Computed values

1. reaction 7/2 [AlH(CH3)2]2(g) + 1/3 [CuCl]3(g) → CuAl2(s) + 4 Al(CH3)3(g) + Al(CH3)2Cl(g) + 7/2 H2(g): rev-vdW-DF2 (remark: this method missed its lab check, putting depositions too far uphill) electronic reaction energy 0.33 eV, reaction free energy with each gas at 1 bar (200 °C) -3.06 eV, reaction free energy with each gas at 1 bar (300 °C) -3.70 eV, reaction free energy with each gas at 1 bar (400 °C) -4.35 eV
2. low-density a-InGaZnO4 (ρ = 5.24 g/cm³), O atom (neighbours Ga at 1.90 Å (which has 4 O), Ga at 1.90 Å (5 O), Zn at 2.03 Å (5 O), Zn at 2.23 Å (4 O); 3.82 Å from the defect) at an O vacancy holding two H (charge 0; as two H on metals; the missing O was bonded to 2 In and 2 Zn; nearest metals In at 1.9 Å, In at 2.2 Å, Zn at 2.3 Å, Zn at 2.3 Å and Ga at 3.4 Å): LAK on r2SCAN geometries (remark: such values missed their lab check; a learned potential made the glass) quadrupole coupling C_Q of ¹⁷O 3.51 MHz, field-gradient asymmetry η 0.65